Computed values

At the HSE06 level, ordered SrS₀.₅Se₀.₅ in No. 160 (remark: doubtful: it includes the strain energy of another functional's geometry) shows a relative energy vs. the P4/mmm polymorph of 81.33 meV per atom.